According to GGA-PBEsol, the neutral V_Ru defect in tetragonal TiNbRu2 (P4/mmm, #123) (cell size N_atoms = 32) has a DOS within ~0.4 eV of EF of 0.688 states/eV per atom.

At the LAK level, the Ag_Re defect in hexagonal Re2C (P6_3/mmc, #194) (25% Ag-doped) shows a DOS within ~0.4 eV of EF of 0.488 states/eV per atom.

At the rVV10 level, triclinic B4N2AsP (P1, #1) shows a DOS within ~0.4 eV of EF of 0.126 states/eV per atom.

According to GGA-PBE, the neutral V_Hf defect in rhombohedral HfTaC2 (R-3m, #166) (cell size N_atoms = 28) has a DOS within ~0.4 eV of EF of 0.213 states/eV per atom.

At the GGA-PBEsol level, the neutral V_Al defect in orthorhombic GaAlNP (Pmm2, #25) (cell size N_atoms = 32) (remark: doubtful) shows a DOS within ~0.4 eV of EF of 0.151 states/eV per atom.

According to GGA-PBE, the neutral V_Li defect in cubic LiPtIn2 (Fm-3m, #225) (cell size N_atoms = 32) has a DOS within ~0.4 eV of EF of 0.273 states/eV per atom.

According to LDA, YInN2 (P4/mmm) has a DOS within ~0.4 eV of EF of 0.065 states/eV per atom.

At the LDA level, Zr substituting for W in WMo2 (P-3m1) (25% Zr) shows a DOS within ~0.4 eV of EF of 0.552 states/eV per atom.

At the GGA-PBE level, In substituting for Si in TaSiC2 (P63mc) (1 in 8) shows a DOS within ~0.4 eV of EF of 0.316 states/eV per atom.

According to r²SCAN, the neutral Cu_Al defect (next to 5 Al and 6 Cu) in eta2-AlCu (C2/m, #12) (cell size N_atoms = 30) has a DOS within ~0.4 eV of EF of 0.204 states/eV per atom.

At the LDA level, hexagonal NbSSe (P-6m2, #187) (remark: doubtful) shows a DOS within ~0.4 eV of EF of 0.691 states/eV per atom.

At the WC level, the Si_Ga defect (site 3 of 3) in monoclinic Ga3AlAs2Bi2 (Pm, #6) (8.33% Si-doped) shows a DOS within ~0.4 eV of EF of 0.151 states/eV per atom.

At the WC level, YCuAsP (P4/nmm) shows a DOS within ~0.4 eV of EF of 0.197 states/eV per atom.

At the GGA-PBEsol level, the neutral Y_Ga defect in hexagonal YGa3 (P6_3/mmc, #194) (cell size N_atoms = 24) shows a DOS within ~0.4 eV of EF of 0.358 states/eV per atom.

At the r²SCAN level, trigonal Sn2Re2AsS7 (P3m1, #156) (close dopant pair) shows a DOS within ~0.4 eV of EF of 0.260 states/eV per atom.

At the LAK level, the Cd_Ga defect (next to 1 P and 3 Sb) in rhombohedral Ga2PSb (R3m, #160) (7.14% Cd-doped) shows a DOS within ~0.4 eV of EF of 0.126 states/eV per atom.

At the rev-vdW-DF2 level, the Sn_Zr defect (site 1 of 2) in hexagonal HfZr3Nb2N6 (P-6m2, #187) (8.33% Sn-doped) shows a DOS within ~0.4 eV of EF of 0.330 states/eV per atom.

According to optB88-vdW, the N_S defect in monoclinic NbSnS2Se2 (P2/m, #10) (1 of 8 replaced) has a DOS within ~0.4 eV of EF of 0.292 states/eV per atom.

At the MS2 level, CrB-type calcium monosilicide (Cmcm, #63) shows a DOS within ~0.4 eV of EF of 0.359 states/eV per atom.

At the rev-vdW-DF2 level, hexagonal NbWSe4 (P-6m2, #187) shows a DOS within ~0.4 eV of EF of 0.409 states/eV per atom.

At the GGA-PBEsol level, the neutral V_S defect in tetragonal Pd4S (tetrapalladium sulfide) (P-42_1c, #114) (cell size N_atoms = 40) shows a DOS within ~0.4 eV of EF of 0.718 states/eV per atom.

According to r²SCAN, cubic YPtCu4 (F-43m, #216) has a DOS within ~0.4 eV of EF of 0.467 states/eV per atom.

According to rev-vdW-DF2, the W_Ta defect in hexagonal TaNb3N4 (P-6m2, #187) (1 of 4 replaced) has a DOS within ~0.4 eV of EF of 0.090 states/eV per atom.

According to r²SCAN, the neutral V_S defect (next to 2 Mo and 1 Re) in orthorhombic MoReS2Te2 (Imm2, #44) (cell size N_atoms = 24) has a DOS within ~0.4 eV of EF of 0.396 states/eV per atom.